According to r2SCAN, SmNi2P2 (space group I4/mmm, No. 139) has an electrons per atom (filled shells, Sm 5d) of 2.5, a band centre from the Fermi level (filled shells, Sm 5d) of -3.65 eV, an electrons per atom (filled shells, Ni 3d) of 8.9, a band centre from the Fermi level (filled shells, Ni 3d) of -2.44 eV, an electrons per atom (filled shells, P 3p) of 3.7 and a band centre from the Fermi level (filled shells, P 3p) of -5.11 eV.
According to r2SCAN, Sc3HfGa4 (space group Pmma, No. 51) has an electrons per atom (filled shells, Ga 4p) of 2.3 and a band centre from the Fermi level (filled shells, Ga 4p) of -2.94 eV.
At the r²SCAN+rVV10 level, Ba3BPS7 (space group Pnma, No. 62) shows an electrons per atom (filled shells, Ba 5p) of 6.0, a band centre from the valence band top (filled shells, Ba 5p) of -12.10 eV, an electrons per atom (filled shells, B 2p) of 2.3, an electrons per atom (filled shells, P 3p) of 2.8, an electrons per atom (filled shells, S 3p) of 4.9 and a band centre from the valence band top (filled shells, S 3p) of -2.12 eV.
At the r²SCAN+U+rVV10 level, CH7ClCuN2O6 (space group Pnma, No. 62) shows an electrons per atom (filled shells, N 2p) of 4.3, a band centre from the valence band top (filled shells, N 2p) of -5.40 eV, an electrons per atom (filled shells, H 1s) of 0.5, a band centre from the valence band top (filled shells, H 1s) of -6.46 eV, an electrons per atom (filled shells, Cl 3p) of 1.4 and a band centre from the valence band top (filled shells, Cl 3p) of -8.32 eV.